With r2SCAN+rVV10, we obtain for tetragonal SrNi₄As₂ (P4₂/mnm) a ρ_calc of 7.70 g cm⁻³, an energy above the lowest-energy combination of other phases of 100 meV atom⁻¹, an atomisation energy per atom of 4.41 eV/atom and a total DOS at the Fermi energy of 0.83 per eV per atom.
With r2SCAN+rVV10, we obtain for monoclinic AsSe₂ (C2/m) a ρ_calc of 5.19 g cm⁻³, an energy above the lowest-energy combination of other phases of 37 meV atom⁻¹ and an atomisation energy per atom of 2.90 eV/atom.
With r²SCAN, we obtain for rhombohedral BiScO₃ (R3c) a ρ_calc of 7.27 g cm⁻³, an energy above the lowest-energy combination of other phases of 27 meV atom⁻¹ and an atomisation energy per atom of 5.51 eV/atom.
Calculations on hollandite-type KCr₄O₈ with r²SCAN yield a ρ_calc of 4.47 g cm⁻³, an energy above the lowest-energy combination of other phases of -2 meV atom⁻¹, an atomisation energy per atom of 5.16 eV/atom and a total DOS at the Fermi energy of 0.24 per eV per atom.
Calculations on hexagonal Mg₁₀Zn₃Ga₃ (P6̄2m) with r²SCAN yield a ρ_calc of 3.44 g cm⁻³, an energy above the lowest-energy combination of other phases of 42 meV atom⁻¹, an atomisation energy per atom of 1.97 eV/atom and a total DOS at the Fermi energy of 0.34 per eV per atom.
Calculations on tetragonal NpPt₂In₇ (I4/mmm) with r²SCAN yield a ρ_calc of 10.27 g cm⁻³, an energy above the lowest-energy combination of other phases of -19 meV atom⁻¹, an atomisation energy per atom of 3.80 eV/atom and a total DOS at the Fermi energy of 0.31 per eV per atom.
Experiment gives Tm2ZnS4 (Pnma) a density of 5.43 g/cm³ (olivine type). With r²SCAN, we obtain for Tm2ZnS4 (Pnma) a ρ_calc of 5.47 g cm⁻³ and an energy above the lowest-energy combination of other phases of 10 meV atom⁻¹.
Calculations on tetragonal Fe₂RhPt₄Cu (P4mm) with r²SCAN yield a ρ_calc of 15.69 g cm⁻³, an energy above the lowest-energy combination of other phases of 67 meV atom⁻¹, an atomisation energy per atom of 5.41 eV/atom and a total DOS at the Fermi energy of 0.57 per eV per atom.
In experiments on Ag2GeS3 (orthorhombic, Cmc21), the density is 4.82 g/cm³ (experimental). Calculations on monoclinic Ag₂GeS₃ (Cc) with r2SCAN+rVV10 yield a ρ_calc of 5.06 g cm⁻³, an energy above the lowest-energy combination of other phases of -6 meV atom⁻¹ and an atomisation energy per atom of 3.55 eV/atom.
Calculations on tetragonal Ti₂WB₂ (P4/mbm) (ISPIN = 1) with r²SCAN yield a ρ_calc of 8.71 g cm⁻³, an atomisation energy per atom of 6.63 eV/atom and a total DOS at the Fermi energy of 0.43 per eV per atom.
With r²SCAN, we obtain for Ni2NbAl (Fm-3m) a ρ_calc of 7.49 g cm⁻³, an energy above the lowest-energy combination of other phases of 19 meV atom⁻¹, an atomisation energy per atom of 5.28 eV/atom and a total DOS at the Fermi energy of 0.54 per eV per atom.
With r2SCAN+rVV10, we obtain for rhombohedral K₂Ca(SeO₃)₂ (R3̄) a ρ_calc of 3.46 g cm⁻³ and an atomisation energy per atom of 4.27 eV/atom.
With r²SCAN, we obtain for RbGeIO6 (P312) a ρ_calc of 4.48 g cm⁻³, an energy above the lowest-energy combination of other phases of 19 meV atom⁻¹ and an atomisation energy per atom of 3.70 eV/atom.
Calculations on brownmillerite Sr₂In₂O₅ (Ima2) with r2SCAN+rVV10 yield a ρ_calc of 5.79 g cm⁻³, an energy above the lowest-energy combination of other phases of 61 meV atom⁻¹ and an atomisation energy per atom of 5.00 eV/atom.
Calculations on hexagonal CsDyS₂ (P6₃/mmc) with r2SCAN+rVV10 yield a ρ_calc of 5.25 g cm⁻³ and an energy above the lowest-energy combination of other phases of -153 meV atom⁻¹.
With GGA-PBEsol, we obtain for tetragonal Ni₂Be (I4/mmm) a ρ_calc of 7.62 g cm⁻³, an energy above the lowest-energy combination of other phases of 4 meV atom⁻¹ and a total DOS at the Fermi energy of 0.60 per eV per atom.